First-principles data

ZrN in Fm-3m, on the lattice of InN by WC => DOS at the Fermi level 0.370 states/eV per atom, average Fermi velocity 9.489 10⁵ m/s